First-principles data

Compound; System; Theory; Remark; Core-level O 1s binding energy (from the vacuum level of the adsorbate-free surface, calibrated to one measured line) [eV]; Core-level O 1s binding-energy shift (relative to the substrate's own line) [eV]; Final-state (screening) part of the O 1s shift (relative to the substrate's own line) [eV]
OH-terminated α-cristobalite SiO2(101) bearing 4.9 single Si–OH groups per square nanometer; "O atom (in C5H5FeO3; bonded to O and C; one of 2 alike) of the adsorbed product of the step O-Fe(C5H5)* + O3 → O-Fe(C5H5O3)* (earlier: FeCp2 binds at O-H and loses Cp as CpH), areal coverage of 0.61 per square nanometer"; r²SCAN ΔSCF on r²SCAN+rVV10 geometries; "its lab check passed, but had no case like this; the product may have lower forms; less sure, as electrons probably drifted into a level that the hole pulls down"; 539.05; 1.07; -0.53